DFT results

## ZnCuHfMg (space group F-43m)
HSE results
density of states within about 0.2 eV of the Fermi level: 0.325 states/eV per atom
mean Fermi velocity: 7.918 10⁵ m/s

## ZnAg<sub>2</sub>La (space group R-3m)
HSE results
density of states within about 0.2 eV of the Fermi level: 0.634 states/eV per atom
mean Fermi velocity: 5.386 10⁵ m/s

## AlTa (space group Cmmm)
r²SCAN results
density of states within about 0.2 eV of the Fermi level: 0.363 states/eV per atom
mean Fermi velocity: 6.203 10⁵ m/s
shear modulus (Hill average): 55.81 GPa
Young's modulus (Hill average): 150.7 GPa
Poisson's ratio (Hill average): 0.350
longitudinal speed of sound in a polycrystal: 4.817 km/s

## Au2Ni3AgIn2 (space group C222)
vdW-DF2 results
density of states within about 0.2 eV of the Fermi level: 0.655 states/eV per atom